formula & symmetry & case & theory & remark & result \\
\hline
gas-phase formation of Ga(CH$_{3}$)I$_{2}$ and CH$_{4}$ from Ga(CH$_{3}$)$_{2}$I and HI by protonolysis & - & - & r2SCAN-D4//ωB97X-D3(BJ) & - & ΔH$_{r}$(T = 298 K) -139.9 kJ mol⁻¹ \\
m-phase HfO$_{2}$(001) contacted on both sides by TaN(001) & - & Cl on O's site (2.2 Å into the monoclinic HfO2(001) from the electrode's outer plane; nearest its centre are Cl at 0.0 Å, Ta at 2.5 Å and Hf at 2.5 Å) in a stack & PBEsol on r2SCAN geometries & atoms' shifts narrowly missed their lab check; one small model of the interface; the stack has a lower, rebuilt form & initial-state Ta 4f BE with the defect minus that without it, for one atom 3.5 Å from the defect center 0.19 eV; initial-state Hf 4f BE with the defect minus that without it, for one atom 3.5 Å from the defect center 0.19 eV; defect-induced O 1s core-level binding energy shift (initial-state approximation, single atom at 3.6 Å from the defect centre, lower-valued of 2 groups there) 0.11 eV; defect-induced O 1s core-level binding energy shift (initial-state approximation, single atom at 3.6 Å from the defect centre, higher-valued of 2 groups there) 0.17 eV \\
pristine Ge(100) in the p(2×2) asymmetric-dimer structure & - & gain peak (mostly the N-C stretch of CH3 bonded to N) in the infrared difference spectrum (after less before, reacting groups only, field normal to the surface, 20 cm-1 line width) of the step Hf(NEtMe)4 → Hf(NEtMe)3* + NEtMe*, 1.3 nm² surface cell & r2SCAN+rVV10 & the product may have lower forms & harmonic wavenumber 999 cm^-1 \\
Si2N2O & Cmc21 & C on N's site next to P on Si's site, charge +1, spin 1/2, about C1 symmetry, nucleus: O with 2 Si at 1.62 to 1.63 Å, 2.82 Å from the atom with the most spin & hybrid DFT (HSE06) & - & isotropic ¹⁷O hyperfine constant A$_{iso}$ -5.28 MHz; uniaxial hyperfine constant b of the oxygen-17 nucleus (A∥ = a + 2b) -3.58 MHz; C$_{Q}$(¹⁷O) -5.32 MHz; EFG asymmetry parameter η 0.13; Voronoi spin population of the atom 0.020 electrons; local s-channel spin population (PAW-sphere projection) 0.001 electrons \\
an extra W atom in amorphous SiOₓ with x = 1.5 & - & mean over cells' lowest sites & DFT (r2SCAN) & not checked against measurements; the glass is a bond-switching model; charge or spin leaves the guest in some cells; inside a band & (+2/+3) charge transition level above the VBM -1.13 eV \\
Al(N(CH3)2)2(acac) adsorbed on Al-terminated Ni2Al3(10-11) & - & acac: acetylacetonate & rev-vdW-DF2 & this method missed its lab check on binding energies & harmonic free energy of adsorption at 10 Pa and 200 °C -1.81 eV; harmonic free energy of adsorption at 10 Pa and 300 °C -1.45 eV; harmonic free energy of adsorption at 10 Pa and 400 °C -1.09 eV \\
V_O + 2H defect close to the Al$_{2}$O$_{3}$/In$_{0.5}$Ga$_{0.5}$As(110) interface & - & in amorphous Al$_{2}$O$_{3}$, 0.3 Å from interface 1, where Al$_{2}$O$_{3}$ meets the top (110) surface of In$_{0.5}$Ga$_{0.5}$As & DFT (r2SCAN) & one site in one model; one charge is only metastable; the glass itself may hold the carrier; the same calculation in HSE06 missed its lab check & energy of the +1/0 transition level relative to the valence-band edge of In$_{0.5}$Ga$_{0.5}$As -0.20 eV \\
decomposition of TaBr$_{5}$* to TaBr$_{4}$* + Br* over aluminum-terminated Al$_{3}$Ta(110) with preadsorbed hydrogen (17.2 atoms/nm²) & - & supercell area of 1.4 nm² & harmonic transition-state theory on optB88-vdW//rev-vdW-DF2 & the same calculation in rev-vdW-DF2 missed its lab check on clean surfaces' barriers; the saddle has no imaginary mode on a rigid slab; the surface itself rearranges; the layer rearranges into a higher form than its reference, and a lower one may exist; the search may have missed a lower arrangement of the layer; may include a further rebuilding of the surface; any barrier to entering the layer is left out; the saddle is mainly another motion than the bond's breaking; may be too fast, as any rise to the separated fragments isn't counted & base-10 logarithm of the reaction probability per incident gas molecule at 300 °C, if not blocked by the layer 0.0 \\
gas-phase dissociation PMe2(NEtMe) → PMe(NEtMe) + CH3 & - & - & CCSD(T)//ωB97X-D3(BJ) & not checked against measurements & ΔE$_{diss}$(0 K) 2.95 eV \\
1T-TiS$_{2}$ monolayer, free-standing, with adjacent upper-face and lower-face S vacancies at minimum separation and one Hf atom & - & - & r2SCAN+rVV10 & this method missed its lab check; the empty opening is metastable; at its deepest site the atom has taken the place of one Ti, which it pushed off; a lower state that displaces an atom of the sheet isn't counted & E$_{bind}$ at the most favourable binding site, free-atom reference, positive when bound 7.34 eV; energy change on moving one Hf atom from the bulk to its most stable site -0.66 eV; most favourable site energy, adatom on the perfect sheet taken as zero -0.65 eV \\
N on O's site with added H near the interface of amorphous Al2O3 on β-Ga2O3(-201) & - & 3.3 Å into the β-Ga2O3 from interface 1 & hybrid DFT (HSE06) & one site in one model; the passivant doesn't stay bonded at the defect & total spin magnetization in charge state +5 1 Bohr magnetons; Hirshfeld spin on the main spin-bearing atom, N, q = +5 0.52 Bohr magnetons \\
elementary step NH$_{3}$* + F* ⟶ NH$_{2}$* + HF* on F-precovered Rh(111) at 11.9 F per nm² & - & supercell area of 1.01 nm² & RPBE//rev-vdW-DF2 & the barrier may be too high, as the path starts above the reactants' lowest state; the saddle has no imaginary mode on a rigid slab & activation energy E$_{a}$ (reference: reactants adsorbed separately) 1.37 eV \\